At the PBEsol level, SrI2 in P-62m (on the lattice of BaI2) shows a theoretical band-gap energy of 2.9 eV.